Computed values

## AuNiO2 in R-3m, #166
GGA-PBEsol results
calculated band gap: 0.0 eV